Simulation summary

According to r2SCAN+rVV10, a (010) slab of SnS (tin(II) sulfide) (space group Cmcm) has a specific surface energy of 0.2 J/m².
According to DFT (r2SCAN), a (101) slab of Cd2SnO4 (cadmium orthostannate) (space group Pbam) has a specific surface energy of 1.1 J/m².
According to r2SCAN+rVV10, a (11-2) slab of Bi2In5Te (space group Cm) has a specific surface energy of 0.5 J/m².
According to r2SCAN+rVV10, a (105) slab of CdGe2MgP4 (space group I-4) (remark: may be polar) has a specific surface energy of 1.0 J/m².
At the DFT (r2SCAN) level, a (111) slab of Na2PPd6 (space group Fm-3m) shows a specific surface energy of 1.3 J/m².
According to r2SCAN+rVV10, a (114) slab of Bi2SrZn (space group I4/mmm) has a specific surface energy of 0.7 J/m².
According to DFT (r2SCAN), the (211) surface of Co2CuGe2 (space group Pmma) has a specific surface energy of 1.6 J/m².
According to DFT (r2SCAN), a (100) slab of GeMg6O8 (space group Fm-3m) has a specific surface energy of 1.1 J/m².
According to r2SCAN+rVV10, the (210) surface of Ag2Se (space group Pnma) has a specific surface energy of 0.6 J/m².
According to r2SCAN+D4, a (010) slab of AsTeTi (space group Immm) has a specific surface energy of 0.7 J/m².
According to DFT (r2SCAN), a (11-23) slab of MgSi8Sr3 (space group R32) has a specific surface energy of 0.8 J/m².
At the r2SCAN+rVV10 level, a (010) slab of MgS7Sc4 (space group Cm) shows a specific surface energy of 1.2 J/m².